Relaxed structures from a DFT study of a Si dangling bond (backed by two Ge and one O) near the interface of HfO2/SiO2 on Si0.75Ge0.25(001) strained to Si

They can include metastable forms and reference structures, such as a clean host or a free molecule. Learned potentials proposed many of the starting structures, and made any amorphous part.

A reaction's end (FGe22H4Hf33O130Si100, net moment 1 μB), relaxed in r2SCAN:
290
Lattice="10.8885 0 0 0 10.8885 0 1.0626 -0.3853 38.1647" pbc="T T T"
O 2.831 2.746 0.144
Si 4.041 3.841 0.21
O 8.306 8.115 0.211
Si 9.473 9.247 0.217
Si 1.574 1.733 0.312
Si 1.975 7.01 0.285
Si 4.047 9.341 0.325
Si 7.204 6.948 0.404
Si 7.51 1.783 0.469
Si 9.147 3.557 0.487
Si 0.242 8.111 1.522
Ge 2.803 0.038 1.555
Si 5.677 2.749 1.606
Si 8.507 0.035 1.653
Si 3.061 5.477 1.652
Ge 5.587 8.14 1.662
Ge 0.055 2.729 1.787
Ge 8.301 5.358 1.76
Si 4.29 1.352 2.931
Ge 1.552 4.183 3.002
Si 9.804 6.765 2.971
Si 1.51 9.496 2.988
Ge 7.012 9.593 2.976
Si 6.905 4.06 3.146
Si 4.32 6.774 3.127
Si 9.755 1.271 3.194
Si 5.603 0.02 4.393
Ge 2.93 2.709 4.377
Ge 8.397 8.138 4.372
Si 2.903 8.176 4.392
Si 8.336 2.691 4.452
Si 5.642 5.443 4.532
Si 0.191 5.477 4.457
Si 0.25 10.82 4.491
Si 1.581 1.344 5.819
Si 6.967 1.342 5.771
Si 4.252 4.079 5.803
Si 9.724 4.071 5.8
Si 1.557 6.826 5.77
Si 7.032 6.805 5.837
Si 4.277 9.526 5.785
Si 9.735 9.496 5.793
Si 2.958 0.019 7.19
Ge 8.347 -0.022 7.165
Si 0.203 2.709 7.183
Ge 5.605 2.693 7.175
Ge 2.897 5.455 7.189
Si 8.4 5.45 7.195
Ge 11.061 8.123 7.198
Si 5.65 8.172 7.187
Si 9.728 1.348 8.546
Si 4.283 1.347 8.61
Si 1.534 4.081 8.573
Ge 6.992 4.098 8.563
Si 4.31 6.798 8.564
Si 9.713 6.776 8.622
Ge 1.562 9.544 8.562
Si 6.999 9.51 8.586
Si 11.028 -0.021 9.94
Si 2.939 2.77 9.932
Si 5.682 0.006 9.961
Ge 8.351 2.677 9.982
Si 5.624 5.447 9.975
Si 11.086 5.425 9.978
Ge 2.955 8.153 9.984
Si 8.352 8.16 9.973
Si 1.544 1.372 11.16
Si 9.693 4.092 11.314
Si 6.977 6.805 11.318
Si 4.365 9.538 11.313
Si 6.991 1.32 11.425
Si 4.3 4.091 11.386
Si 1.553 6.784 11.351
Si 9.686 9.521 11.379
Ge 2.948 0.083 12.545
Ge 11.048 2.635 12.584
Ge 8.322 5.447 12.736
Si 2.967 5.513 12.734
Si 11.087 8.157 12.711
Si 8.326 -0.048 12.829
Si 5.653 2.711 12.796
Ge 5.674 8.169 12.784
Ge 1.553 4.054 13.914
Si 1.634 9.571 13.905
Si 4.277 1.31 14.108
Si 9.756 1.293 14.097
Si 9.736 6.825 14.107
Si 6.971 4.076 14.203
Si 4.224 6.892 14.216
Ge 7.026 9.501 14.381
Si 0.534 0.15 15.337
Si 2.63 2.488 15.271
Si 10.912 5.191 15.273
Si 8.7 2.937 15.369
Si 3.245 8.751 15.393
Si 5.047 10.4 15.436
Si 5.822 5.738 15.491
Si 8.25 7.81 15.665
O 1.556 1.355 15.754
O 9.809 4.075 15.812
O 7.057 6.727 15.897
H 0.799 5.802 16.369
O 3.052 3.294 16.604
O 8.175 2.157 16.697
O 11.179 10.218 16.732
H 5.293 -0.056 16.841
O 5.088 5.411 16.9
O 2.463 8.633 16.853
O 8.898 8.055 17.145
Si 1.266 9.345 17.726
O 6.48 3.559 18.013
Si 7.848 2.706 18.198
Si 2.586 3.362 18.161
O 10.024 5.886 18.166
O 1.063 3.963 18.251
Si 5.314 4.644 18.308
Si 9.779 7.472 18.4
O 11.214 8.219 18.398
O 9.226 3.449 18.663
O 2.676 1.875 18.752
O 3.828 4.196 18.815
Si 10.497 4.475 18.847
O 1.951 10.255 18.863
O 7.401 1.511 19.157
O 5.958 5.564 19.463
Si 2.061 0.746 19.725
O 8.992 7.726 19.809
O 0.56 1.273 20.067
O 6.655 10.067 20.163
Si 7.516 0.542 20.444
O 10.726 4.736 20.404
O 9.12 0.274 20.583
Si 6.398 5.193 20.99
O 2.93 0.561 21.058
Si 10.376 1.037 21.235
O 7.839 4.521 21.23
Si 9.196 7.997 21.409
Hf 5.989 8.808 21.52
O 5.285 4.165 21.603
O 6.405 6.671 21.672
O 10.38 8.955 21.725
O 7.075 1.201 21.837
O 3.244 5.752 21.824
Hf 9.714 4.465 22.03
O 4.132 8.221 21.971
O 10.023 2.424 22.067
O 9.319 6.584 22.249
O 7.869 8.587 22.239
O 2.865 3.131 22.332
O 1.543 7.693 22.312
Si 3.887 4.367 22.363
O 11.019 0.278 22.511
Si 3.012 7.19 22.52
O 5.366 10.29 22.766
Hf 3.16 1.031 22.983
O 11.297 4.814 23.315
Hf 0.689 9.23 23.293
Hf 7.59 6.658 23.521
O 2.579 9.946 23.456
Hf 6.578 0.848 23.737
O 4.908 1.966 23.767
O 1.589 1.809 23.898
O 3.837 4.612 24.014
O 6.474 5.025 23.971
Hf 10.433 1.539 24.149
O 8.863 4.867 24.115
O 8.407 1.986 24.175
O 3.357 7.228 24.194
O 5.877 7.641 24.181
Hf 4.424 9.212 24.327
Hf 1.847 3.827 24.352
O 11.463 7.825 24.823
Hf 10.432 6.029 24.922
O 10.635 10.595 24.895
O 8.74 7.456 24.968
Hf 5.041 5.933 25.143
O 6.216 10.148 25.08
O 3.712 0.334 25.22
Hf 7.492 3.611 25.178
O 11.006 3.082 25.427
O 1.391 5.483 25.633
O 6.582 1.676 25.723
Hf 4.545 2.2 25.912
O 2.721 3.012 26.069
O 5.581 4.017 26.074
Hf 2.156 7.32 26.183
O 3.715 8.776 26.213
O 6.704 6.268 26.473
O 3.767 6.035 26.664
O 8.598 9.767 26.694
O 9.804 5.995 26.789
Hf 6.807 -0.269 26.959
O 1.456 0.779 27.006
Hf 8.298 7.584 26.973
O 1.274 9.121 27.032
Hf 10.514 10.429 26.958
O 7.993 3.762 27.062
Hf 3.008 10.47 27.098
O 9.917 1.464 27.172
Hf 0.943 2.719 27.348
O 4.689 0.873 27.517
O 6.508 8.788 27.739
Hf 6.506 4.917 28.059
O 1.948 6.909 28.227
O 9.96 7.938 28.209
O 7.27 1.131 28.353
O 10.383 3.919 28.371
Hf 8.872 2.498 28.532
O 2.245 3.799 28.49
O 4.91 3.649 28.591
Hf 3.378 5.478 28.657
O 8.022 6.163 28.71
Hf 9.958 5.854 28.948
O 5.232 6.381 29.016
O 2.772 9.709 29.046
O 10.609 10.348 29.011
Hf 0.821 8.518 29.146
Hf 5.597 1.869 29.372
O 0.919 1.884 29.478
O 7.298 3.473 29.563
Hf 5.792 8.315 29.599
O 5.431 10.473 29.797
O 3.729 1.502 30.06
O 11.103 6.93 30.281
O 9.266 1.882 30.426
Hf 2.352 2.976 30.386
O 2.92 5.132 30.537
O 7.442 8.183 30.516
Hf 10.896 0.506 30.738
Hf 3.633 10.349 30.698
O 9.536 4.679 30.917
O 11.751 9.396 31.022
O 4.475 8.497 31.12
O 5.865 2.457 31.398
Hf 7.936 3.227 31.556
O 1.881 0.956 31.743
O 1.067 3.737 31.803
Si 10.591 4.536 32.13
Si 7.785 8.382 32.089
O 3.533 3.42 32.209
O 7.053 4.879 32.254
Hf 11.254 7.893 32.326
O 9.241 7.825 32.367
O 7.557 9.943 32.414
O 9.938 0.155 32.47
O 2.386 7.269 32.463
Si 4.812 2.568 32.648
Hf 2.566 5.288 32.613
O 3.002 9.823 32.735
O 7.824 1.704 32.813
O 11.232 5.838 32.815
O 6.59 7.548 32.889
O 4.196 1.092 32.983
Si 8.444 0.241 33.073
Si 2.676 0.463 33.105
O 9.772 3.592 33.224
Si 6.383 5.933 33.243
O 4.74 5.985 33.156
Hf 4.191 8.086 33.276
O 5.425 3.253 34.002
O 11.193 8.725 34.142
H 5.102 9.458 34.138
O 1.894 0.771 34.456
O 2.395 5.114 34.589
O 8.289 0.038 34.699
O 7.183 5.797 34.674
Si 9.974 3.419 34.87
O 3.362 7.538 35.033
O 11.491 2.868 35.255
O 8.79 2.488 35.434
O 9.237 7.45 35.449
O 3.484 2.49 35.525
Si 5.109 2.746 35.518
O 9.634 4.886 35.456
Si 10.746 8.098 35.535
Si 1.941 1.94 35.569
Si 8.48 6.03 35.612
Si 2.391 6.375 35.589
Si 7.813 1.204 35.694
O 6.208 1.548 35.709
O 11.776 6.915 35.93
O 5.42 3.755 36.788
O 10.807 9.171 36.808
O 1.833 1.25 37.053
O 2.798 5.799 37.088
O 7.867 5.941 37.134
O 8.158 0.737 37.209
F 5.833 9.581 37.227
H 10.74 3.642 37.362
O 4.019 7.863 38.02

A reaction's end (FGe22H4Hf33O130Si100, net moment 1 μB), relaxed in r2SCAN:
290
Lattice="10.8885 0 0 0 10.8885 0 1.0626 -0.3853 38.1647" pbc="T T T"
O 2.826 2.746 0.127
Si 4.034 3.842 0.197
O 8.293 8.118 0.186
Si 9.465 9.245 0.195
Si 4.043 9.351 0.224
Si 1.571 1.729 0.3
Si 1.96 7.007 0.262
Si 7.499 1.783 0.45
Si 7.184 6.958 0.387
Si 9.136 3.559 0.466
Ge 2.81 0.022 1.519
Si 0.232 8.111 1.503
Si 8.5 0.037 1.63
Si 5.67 2.751 1.591
Si 3.051 5.481 1.632
Ge 5.56 8.166 1.62
Ge 8.286 5.362 1.735
Ge 10.935 2.732 1.766
Si 4.278 1.348 2.905
Si 9.79 6.767 2.947
Ge 6.998 9.596 2.947
Ge 1.541 4.187 2.98
Si 1.504 9.501 2.959
Si 6.895 4.065 3.126
Si 4.312 6.788 3.095
Si 9.744 1.275 3.172
Ge 8.382 8.141 4.345
Si 5.593 0.023 4.369
Ge 2.919 2.709 4.351
Si 8.325 2.695 4.431
Si 0.179 5.48 4.435
Si 2.892 8.181 4.368
Si 5.629 5.453 4.504
Si 0.241 10.823 4.464
Si 6.955 1.346 5.748
Si 1.546 6.831 5.746
Si 1.57 1.347 5.796
Si 4.241 4.084 5.774
Si 9.714 4.075 5.779
Si 7.02 6.81 5.814
Si 4.266 9.529 5.761
Si 9.723 9.5 5.765
Ge 8.337 -0.019 7.14
Ge 5.593 2.699 7.149
Si 2.947 0.023 7.166
Si 11.081 2.713 7.16
Ge 2.886 5.458 7.163
Si 8.389 5.455 7.172
Ge 11.049 8.127 7.173
Si 5.639 8.176 7.164
Si 9.717 1.351 8.522
Si 1.523 4.085 8.55
Ge 6.98 4.102 8.539
Si 4.298 6.8 8.54
Ge 1.551 9.548 8.539
Si 4.272 1.352 8.586
Si 9.702 6.78 8.598
Si 6.989 9.514 8.562
Si 5.671 0.01 9.938
Si 11.017 -0.017 9.917
Si 2.929 2.774 9.908
Ge 8.34 2.681 9.958
Si 11.075 5.429 9.954
Si 5.613 5.451 9.952
Ge 2.944 8.156 9.96
Si 8.341 8.164 9.95
Si 1.533 1.376 11.136
Si 9.682 4.095 11.29
Si 1.542 6.788 11.328
Si 6.966 6.809 11.294
Si 4.355 9.542 11.29
Si 6.981 1.324 11.401
Si 4.29 4.095 11.363
Si 9.675 9.525 11.356
Ge 2.938 0.086 12.521
Ge 11.038 2.639 12.561
Si 2.957 5.517 12.711
Ge 8.312 5.451 12.712
Si 11.077 8.16 12.688
Si 8.316 -0.044 12.806
Si 5.643 2.714 12.773
Ge 5.664 8.172 12.761
Ge 1.543 4.057 13.892
Si 1.624 9.574 13.883
Si 4.267 1.313 14.085
Si 9.746 1.297 14.074
Si 9.726 6.829 14.085
Si 6.961 4.079 14.179
Si 4.214 6.894 14.194
Ge 7.016 9.504 14.359
Si 2.62 2.49 15.248
Si 10.902 5.194 15.25
Si 0.524 0.153 15.315
Si 8.69 2.941 15.344
Si 3.235 8.753 15.37
Si 5.037 10.403 15.413
Si 5.814 5.74 15.469
Si 8.241 7.813 15.643
O 1.546 1.358 15.733
O 9.799 4.079 15.79
O 7.047 6.73 15.876
H 0.789 5.806 16.347
O 3.044 3.295 16.583
O 8.164 2.162 16.673
O 11.17 10.221 16.71
H 5.283 -0.053 16.818
O 2.453 8.634 16.829
O 5.084 5.409 16.88
O 8.889 8.056 17.124
Si 1.257 9.347 17.703
O 6.465 3.551 18.002
Si 2.577 3.364 18.14
O 10.017 5.888 18.147
Si 7.839 2.705 18.175
O 1.053 3.962 18.229
Si 5.304 4.643 18.289
Si 9.77 7.474 18.379
O 11.205 8.223 18.377
O 9.215 3.452 18.64
O 2.669 1.878 18.734
O 3.817 4.2 18.794
Si 10.488 4.475 18.825
O 1.945 10.256 18.839
O 7.403 1.503 19.131
O 5.951 5.562 19.445
Si 2.055 0.746 19.704
O 8.984 7.725 19.789
O 11.443 1.271 20.049
O 6.652 10.063 20.14
Si 7.513 0.538 20.421
O 10.717 4.732 20.383
O 9.116 0.268 20.566
O 2.924 0.559 21.037
Si 6.392 5.19 20.971
Si 10.371 1.033 21.216
O 7.833 4.519 21.212
Si 9.19 7.993 21.389
Hf 5.988 8.804 21.496
O 5.281 4.161 21.586
O 6.399 6.667 21.655
O 10.376 8.95 21.704
O 7.071 1.201 21.812
O 3.242 5.749 21.807
O 10.018 2.42 22.049
Hf 9.708 4.462 22.011
O 4.132 8.219 21.969
O 9.313 6.581 22.231
O 7.864 8.585 22.22
O 2.859 3.13 22.314
Si 3.884 4.363 22.347
O 1.541 7.69 22.293
O 11.012 0.274 22.493
Si 3.009 7.185 22.505
O 5.366 10.286 22.741
Hf 3.153 1.028 22.961
O 11.291 4.811 23.297
Hf 0.684 9.226 23.273
O 2.573 9.944 23.436
Hf 7.585 6.653 23.504
Hf 6.574 0.847 23.712
O 4.903 1.964 23.743
O 1.582 1.806 23.878
O 3.833 4.606 23.999
O 6.47 5.021 23.959
Hf 10.428 1.535 24.131
O 8.858 4.864 24.098
O 8.402 1.983 24.156
O 3.351 7.22 24.178
O 5.874 7.634 24.169
Hf 1.841 3.824 24.334
Hf 4.422 9.205 24.299
O 11.456 7.82 24.803
Hf 10.425 6.025 24.905
O 10.628 10.591 24.879
O 8.731 7.451 24.954
Hf 5.038 5.928 25.131
O 6.213 10.147 25.055
O 3.709 0.332 25.194
Hf 7.487 3.607 25.165
O 11 3.078 25.41
O 1.385 5.478 25.614
O 6.577 1.674 25.701
Hf 4.539 2.199 25.885
O 2.714 3.008 26.05
O 5.575 4.013 26.063
Hf 2.152 7.316 26.161
O 3.71 8.773 26.185
O 6.697 6.266 26.467
O 3.762 6.031 26.648
O 8.592 9.76 26.681
O 9.797 5.99 26.772
Hf 6.803 -0.269 26.934
Hf 10.509 10.423 26.94
O 1.451 0.775 26.99
O 7.986 3.76 27.049
Hf 8.292 7.58 26.961
O 1.27 9.119 27.008
Hf 3.008 10.469 27.069
O 9.911 1.458 27.157
Hf 0.939 2.716 27.331
O 4.68 0.879 27.495
O 6.485 8.797 27.719
Hf 6.504 4.918 28.054
O 1.946 6.906 28.203
O 9.962 7.934 28.188
O 7.261 1.128 28.335
O 10.378 3.915 28.355
Hf 8.865 2.495 28.514
O 2.24 3.8 28.47
O 4.904 3.66 28.595
Hf 3.38 5.477 28.641
O 8.024 6.158 28.701
Hf 9.961 5.853 28.93
O 5.227 6.391 29.007
O 2.787 9.693 29.011
O 10.609 10.34 28.998
Hf 0.83 8.514 29.119
Hf 5.588 1.86 29.36
O 0.918 1.883 29.462
O 7.297 3.468 29.55
Hf 5.774 8.336 29.585
O 5.407 10.489 29.787
O 3.716 1.503 30.044
O 11.114 6.933 30.259
O 9.267 1.876 30.407
Hf 2.348 2.983 30.367
O 2.9 5.138 30.518
O 7.452 8.231 30.455
Hf 10.896 0.506 30.716
Hf 3.6 10.349 30.682
O 9.539 4.678 30.905
O 0.916 9.401 30.994
O 4.473 8.523 31.127
O 5.869 2.437 31.386
Hf 7.938 3.224 31.541
O 1.882 0.958 31.729
O 1.069 3.729 31.799
Si 7.804 8.391 32.031
Si 10.597 4.536 32.118
O 3.549 3.431 32.18
O 7.03 4.858 32.238
O 9.27 7.854 32.293
Hf 11.274 7.898 32.298
O 9.942 0.142 32.449
O 2.408 7.267 32.45
O 7.557 9.943 32.397
Si 4.817 2.57 32.633
Hf 2.575 5.287 32.599
O 7.838 1.703 32.8
O 11.242 5.845 32.787
O 6.635 7.527 32.814
O 3.001 9.839 32.753
O 4.191 1.103 32.986
Si 8.449 0.236 33.056
Si 2.668 0.483 33.099
O 9.771 3.602 33.215
Si 6.384 5.942 33.212
O 4.737 6.02 33.151
Hf 4.159 8.109 33.298
O 5.422 3.261 33.989
O 11.195 8.709 34.123
F 5.199 9.401 34.287
O 1.876 0.791 34.442
O 2.378 5.101 34.571
O 8.292 0.039 34.683
O 7.166 5.805 34.651
Si 9.964 3.429 34.863
O 3.296 7.537 35.035
O 11.481 2.883 35.251
O 8.782 2.491 35.424
O 9.612 4.894 35.444
O 9.21 7.461 35.416
O 3.477 2.498 35.511
Si 5.103 2.749 35.503
Si 10.728 8.088 35.513
Si 1.931 1.955 35.562
Si 8.459 6.039 35.593
Si 2.347 6.354 35.58
Si 7.806 1.207 35.673
O 6.197 1.542 35.684
O 11.727 6.881 35.914
O 5.42 3.753 36.774
O 10.8 9.163 36.783
O 1.827 1.255 37.039
O 2.757 5.778 37.077
O 7.844 5.957 37.113
O 8.129 0.731 37.193
H 5.753 9.535 37.185
H 10.728 3.645 37.342
O 3.996 7.849 37.972

A reaction's end (FGe22H4Hf33O130Si100, net moment 1 μB), relaxed in r2SCAN:
290
Lattice="10.8885 0 0 0 10.8885 0 1.0626 -0.3853 38.1647" pbc="T T T"
O 2.767 2.814 0.07
O 8.299 8.13 0.131
Si 4.023 3.852 0.21
Si 9.473 9.256 0.203
Si 1.558 1.759 0.321
Si 1.974 7.036 0.309
Si 4.022 9.385 0.329
Si 7.641 1.831 0.432
Si 7.193 6.973 0.389
Si 9.208 3.631 0.464
H 5.283 1.327 0.589
Si 5.593 2.59 1.466
Si 0.215 8.108 1.513
Ge 2.782 0.074 1.56
Si 8.526 0.054 1.635
Si 3.073 5.497 1.645
Ge 5.578 8.172 1.625
Ge 8.259 5.369 1.735
Ge 0.063 2.758 1.791
Si 4.217 1.385 3.002
Ge 1.551 4.22 3.013
Si 9.759 6.779 2.974
Si 1.492 9.503 2.973
Ge 6.992 9.632 2.956
Si 6.889 4.019 3.112
Si 4.33 6.798 3.114
Si 9.76 1.286 3.187
Ge 8.366 8.169 4.348
Si 5.581 0.041 4.38
Si 8.329 2.693 4.433
Ge 2.89 2.752 4.413
Si 0.172 5.505 4.437
Si 2.897 8.19 4.37
Si 5.641 5.435 4.494
Si 0.244 10.83 4.48
Si 1.555 1.357 5.828
Si 6.95 1.36 5.761
Si 4.243 4.112 5.806
Si 9.711 4.087 5.781
Si 7.015 6.816 5.814
Si 1.542 6.851 5.756
Si 4.263 9.54 5.775
Si 9.714 9.516 5.781
Ge 8.331 -0.003 7.145
Si 2.947 0.035 7.176
Ge 5.592 2.714 7.155
Si 11.065 2.725 7.173
Ge 2.882 5.486 7.171
Si 8.388 5.469 7.169
Ge 11.047 8.145 7.174
Si 5.633 8.18 7.166
Si 9.706 1.366 8.538
Ge 6.979 4.119 8.546
Ge 1.546 9.563 8.549
Si 4.273 1.366 8.594
Si 1.521 4.099 8.553
Si 4.291 6.819 8.556
Si 9.703 6.793 8.601
Si 6.985 9.524 8.564
Si 5.67 0.02 9.938
Si 11.013 -0.002 9.917
Si 2.927 2.788 9.906
Si 5.609 5.465 9.949
Si 8.34 8.177 9.947
Ge 8.333 2.698 9.959
Si 11.074 5.442 9.954
Ge 2.939 8.174 9.965
Si 1.531 1.392 11.138
Si 9.681 4.109 11.292
Si 1.539 6.801 11.333
Si 6.963 6.824 11.294
Si 4.351 9.559 11.296
Si 6.978 1.337 11.403
Si 4.288 4.108 11.363
Si 9.674 9.538 11.358
Ge 2.936 0.103 12.515
Ge 11.036 2.654 12.553
Si 2.955 5.528 12.709
Ge 8.312 5.47 12.7
Si 11.075 8.175 12.688
Si 8.316 -0.03 12.805
Si 5.638 2.725 12.769
Ge 5.661 8.186 12.755
Ge 1.543 4.065 13.893
Si 1.625 9.59 13.883
Si 4.266 1.324 14.084
Si 9.749 1.312 14.073
Si 9.723 6.842 14.085
Si 6.964 4.095 14.168
Si 4.216 6.903 14.192
Ge 7.014 9.517 14.358
Si 2.622 2.496 15.239
Si 10.899 5.206 15.24
Si 0.526 0.17 15.309
Si 8.692 2.961 15.328
Si 3.238 8.761 15.359
Si 5.033 10.41 15.409
Si 5.82 5.75 15.455
Si 8.234 7.826 15.633
O 1.549 1.37 15.753
O 9.797 4.095 15.807
O 7.043 6.743 15.894
H 0.781 5.817 16.344
O 3.056 3.298 16.582
O 8.158 2.185 16.665
O 11.169 10.237 16.715
H 5.268 -0.045 16.817
O 2.453 8.636 16.829
O 5.098 5.4 16.875
O 8.883 8.065 17.128
Si 1.257 9.352 17.686
Si 2.584 3.37 18.127
O 6.461 3.542 18.054
Si 7.846 2.708 18.165
O 1.057 3.961 18.233
O 10.019 5.896 18.163
Si 5.301 4.645 18.281
Si 9.771 7.485 18.366
O 11.203 8.239 18.387
O 2.678 1.89 18.744
O 9.216 3.454 18.657
O 3.814 4.211 18.801
Si 10.492 4.476 18.809
O 1.948 10.254 18.839
O 7.439 1.489 19.12
O 5.939 5.573 19.448
Si 2.058 0.746 19.684
O 8.989 7.726 19.795
O 0.558 1.27 20.048
O 6.661 10.06 20.139
Si 7.525 0.536 20.41
O 10.723 4.724 20.38
O 9.121 0.247 20.593
O 2.921 0.557 21.032
Si 6.385 5.181 20.959
Si 10.382 1.023 21.212
O 7.829 4.522 21.227
Si 9.192 7.982 21.387
Hf 5.996 8.79 21.471
O 5.283 4.147 21.588
O 6.385 6.653 21.665
O 10.366 8.943 21.737
O 7.07 1.203 21.801
O 3.249 5.745 21.815
Hf 9.712 4.452 21.987
O 4.144 8.218 22.032
O 10.024 2.407 22.057
O 9.32 6.571 22.239
O 7.855 8.565 22.217
O 2.852 3.127 22.318
Si 3.887 4.353 22.343
O 1.546 7.683 22.304
O 11.036 0.269 22.492
Si 3.01 7.172 22.522
O 5.384 10.269 22.731
Hf 3.149 1.02 22.942
O 11.291 4.801 23.298
Hf 0.69 9.222 23.278
O 2.581 9.942 23.444
Hf 7.58 6.627 23.491
Hf 6.577 0.837 23.69
O 4.902 1.948 23.738
O 1.589 1.799 23.885
O 3.838 4.588 24.001
O 6.468 4.997 23.968
Hf 10.433 1.526 24.114
O 8.858 4.852 24.104
O 8.407 1.969 24.159
O 3.344 7.195 24.198
O 5.876 7.605 24.192
Hf 1.844 3.814 24.324
Hf 4.435 9.182 24.281
O 11.461 7.816 24.813
Hf 10.43 6.021 24.884
O 8.731 7.442 24.941
O 10.635 10.587 24.886
O 6.221 10.133 25.044
Hf 5.037 5.91 25.134
O 3.718 0.321 25.209
Hf 7.5 3.594 25.162
O 11 3.06 25.41
O 1.38 5.467 25.616
O 6.58 1.658 25.699
Hf 4.542 2.185 25.874
O 2.717 2.997 26.05
O 5.586 3.998 26.079
Hf 2.155 7.303 26.161
O 3.716 8.757 26.183
O 6.7 6.257 26.47
O 3.759 6.01 26.658
O 8.603 9.756 26.675
O 9.792 5.982 26.758
Hf 6.818 -0.261 26.91
Hf 8.299 7.572 26.936
Hf 10.523 10.403 26.94
O 1.457 0.759 26.997
O 1.282 9.104 27.02
O 7.997 3.744 27.052
Hf 3.021 10.458 27.057
O 9.926 1.437 27.181
Hf 0.942 2.7 27.308
O 4.693 0.873 27.503
O 6.496 8.799 27.708
Hf 6.51 4.901 28.04
O 1.944 6.888 28.221
O 9.975 7.932 28.171
O 7.269 1.117 28.341
O 10.393 3.899 28.346
Hf 8.879 2.482 28.522
O 2.244 3.78 28.468
O 4.907 3.651 28.602
Hf 3.381 5.46 28.643
O 8.025 6.157 28.694
Hf 9.958 5.841 28.9
O 5.227 6.373 28.996
O 2.775 9.703 29.018
O 10.624 10.319 29.023
Hf 0.836 8.497 29.128
Hf 5.601 1.865 29.353
O 0.934 1.854 29.49
O 7.301 3.455 29.549
Hf 5.769 8.311 29.541
O 5.414 10.466 29.808
O 3.733 1.489 30.045
Hf 2.365 2.955 30.346
O 11.072 6.924 30.264
O 9.288 1.873 30.416
O 2.917 5.098 30.532
O 7.388 8.179 30.514
Hf 10.906 0.478 30.728
Hf 3.611 10.344 30.671
O 9.54 4.662 30.871
O 4.409 8.453 31.043
O 0.925 9.346 31.035
O 5.851 2.49 31.384
Hf 7.932 3.231 31.537
O 1.948 0.841 31.747
O 1.058 3.678 31.789
Si 10.581 4.498 32.086
Si 7.714 8.386 32.083
O 3.502 3.361 32.224
O 7.072 4.914 32.212
Hf 11.169 7.858 32.292
O 9.884 0.073 32.412
O 2.397 7.198 32.414
O 9.176 7.828 32.354
O 7.463 9.935 32.446
Hf 2.518 5.169 32.608
Si 4.833 2.578 32.66
O 7.809 1.688 32.759
O 11.239 5.801 32.766
O 3.206 9.817 32.849
O 6.502 7.575 32.901
O 4.261 1.092 33.023
Si 8.41 0.228 33.054
Si 2.745 0.456 33.136
O 4.725 5.926 33.089
Hf 4.057 7.937 33.117
O 9.756 3.58 33.181
Si 6.375 5.922 33.23
O 5.445 3.286 33.996
O 11.2 8.706 34.087
O 1.915 0.758 34.451
O 2.441 5.168 34.572
O 7.188 5.818 34.641
O 8.273 0.049 34.675
Si 9.983 3.429 34.841
O 3.415 7.582 34.972
O 11.507 2.874 35.184
O 8.782 2.51 35.362
O 9.648 4.906 35.393
O 9.257 7.456 35.389
O 3.491 2.496 35.47
Si 5.119 2.767 35.524
Si 10.758 8.118 35.515
Si 1.948 1.942 35.569
Si 8.491 6.044 35.597
Si 2.437 6.42 35.593
Si 7.832 1.226 35.688
O 6.221 1.556 35.682
O 11.817 6.95 35.872
O 5.419 3.778 36.77
O 10.817 9.183 36.773
O 1.821 1.262 37.036
O 2.844 5.852 37.067
O 7.875 5.957 37.099
O 8.264 0.776 37.169
F 5.753 9.579 37.162
H 10.81 3.721 37.339
O 3.975 7.917 38.019
